r2SCAN gives BC2P (space group Pna21) a magnetic moment of 0.0 μB per atom.